formula, symmetry, case, method, remark, result
cubic Cs6OTe2, "Fm-3m, no. 225", "substitutional As impurity at the Te site, 12.5% As", BEEF-vdW, -, net spin moment of the cell 1.003 μB
monoclinic Rh7In3, "C2/m, no. 12", "(110) face, 7.7 Å film", rMS-RPBEl, -, work function 4.4 eV
rhombohedral BaSrBiAt, "R3m, no. 160", -, DSH, -, theoretical widest gap near the Fermi level 1.818 eV; theoretical gap between filled and empty levels 1.818 eV
cubic LaOH, "F-43m, no. 216", "(110) face, 7.9 Å film", DFT (LDA), -, ionization potential 4.7 eV
orthorhombic K2PtSb2, "Cmcm, no. 63", "(100) face, 13.8 Å film", PET-MAD-S 1.6 (machine-learned potential), -, surface energy 0.2 J/m²
monoclinic CrRhPtPd, "Pm, no. 6", "neutral vacancy on the Pd sublattice, 32-atom cell", DFT-r2SCAN, -, mean outward shift of the defect site's first shell of neighbours -0.033 Å; largest shift of a host atom 0.074 Å
MnPd2Ga, -, "thin (100)-oriented layer, about 8 Å thick ({110} on the underlying tetragonal axes), with In for the outermost Ga", DFT-PBEsol, doubtful, spin polarisation near the Fermi level -13.69 %
orthorhombic Cd2Hg2STe3, "Pmm2, no. 25", "neutral antisite Hg on the Cd sublattice (next to 2 S and 2 Te), 32-atom cell", DFT-HSE06, -, theoretical widest gap near the Fermi level 0.601 eV; theoretical gap between filled and empty levels 0.601 eV
tetragonal KHI2, "I4/mcm, no. 140", -, DFT-r2SCAN, -, hole mass (harmonic mean over directions) 0.789 m_e
orthorhombic ordered In0.875Al0.125P, "Fmm2, no. 42", "neutral vacancy on the In sublattice (site 3 of 3), 32-atom cell, from the pure elements", DFT-r2SCAN, doubtful, defect formation energy 4.8 eV
Mn3Si, Fm-3m, "Fe substituting for Si, 1 in 8", PET-OMat-S (machine-learned potential), -, substitution energy 2.0 eV
PtRh4Ni3, Pmm2, -, DFT-r2SCAN, -, volume 13 Å³ per atom
monoclinic Ge8SSe5Te2, "Pm, no. 6", "substitutional Bi impurity at the Te site (site 2 of 2), 1 in 4", DFT-HSE06, -, theoretical widest gap near the Fermi level 0.744 eV; theoretical gap between filled and empty levels 0.000 eV
tetragonal MnPt4Ni5, "P4/m, no. 83", "(110) face, 8.4 Å film", DFT-r2SCAN, -, density of states within about 0.2 eV of the Fermi level 0.831 states/eV per atom
rhombohedral Co2PdNi4, "R-3m, no. 166", -, DFT-PBEsol, -, lowest optical phonon at the zone centre (negative if imaginary) 65.25 cm⁻¹
cubic Ni7Al, "Fm-3m, no. 225", "substitutional Zn impurity at the Al site, 1 in 4", DFT-r2SCAN, -, lattice constant a 7.004 Å; mean distance from the doped site to its 12 nearest neighbours 2.481 Å; change in volume per atom -0.053 %
monoclinic Mg3IrZn8, "Cm, no. 8", -, r2SCAN-L, -, density of states within about 0.4 eV of the Fermi level 0.224 states/eV per atom
tetragonal Sn2SiGe3, "I-4m2, no. 119", "neutral antisite Ge on the Sn sublattice, 30-atom cell", revTPSS, -, density of states within about 0.4 eV of the Fermi level 0.061 states/eV per atom
KGeF3, P21/m, "neutral K interstitial, 30-atom cell", DFT-HSE06, -, theoretical widest gap near the Fermi level 3.397 eV; theoretical gap between filled and empty levels 0.537 eV; net spin moment of the cell 1 μB; largest spin moment on one atom 0.033 μB
trigonal AlIn2B3P3Sb3, "P31m, no. 157", -, BEEF-vdW, -, highest zone-centre vibration of the computed cell 636.9 cm⁻¹; energy of mixing from InBPSb and AlBPSb in the P3m1 structure -4.084 meV/atom
monoclinic TiMoSe4, "Cm, no. 8", -, rVV10, -, bulk modulus 46 GPa
ScPd, -, "(110) film, about 9 Å thick, with Y for the outermost Sc", mBEEF, -, work function 2.4 eV
PtIn2, I4/mcm, "(101) surface, 10.6 Å film", DFT-HSE06, -, theoretical band gap 0.0 eV
hexagonal SbSeCl, "P6_3mc, no. 186", "2D sheet, 2 layers", rVV10, doubtful, electron affinity 6.2 eV
orthorhombic LaCeInGe2, "Cmmm, no. 65", -, DFT-PBEsol, -, net moment 0.1 μB per atom
MgCdTe2, R3m, "Ag substituting for Mg (site 1 of 2), 1 in 8", DFT-PBEsol, -, theoretical widest gap near the Fermi level 1.119 eV; theoretical gap between filled and empty levels 0.000 eV
rhombohedral Ba2ZnAl, "R3m, no. 160", "(11-20) face, 6.7 Å film", DFT-HSE06, -, theoretical band gap 0.0 eV
Sc4N2Se3, C2/m, "(010) surface, 7.3 Å film", DFT (LDA), -, ionization potential 5.1 eV
trigonal Ti4CuNiAl6, "P-3m1, no. 164", -, HISS, -, density of states within about 0.4 eV of the Fermi level 0.335 states/eV per atom; spin polarisation near the Fermi level -29.39 %; largest spin moment on one atom 1.107 μB
trigonal ordered In0.75Al0.25As, "P3m1, no. 156", "(11-20) face, 8.4 Å film", r2SCAN+rVV10, -, electron affinity 3.8 eV
triclinic In3Al3N4P2, "P1, no. 1", "neutral vacancy on the N sublattice (next to 1 Al), 24-atom cell, from the pure elements", MACE-MPA-0 (machine-learned potential), -, defect formation energy 1.9 eV
cubic Ca6Mg2O, "Fm-3m, no. 225", -, MACE-MPA-0 (machine-learned potential), -, energy of formation -0.7 eV per atom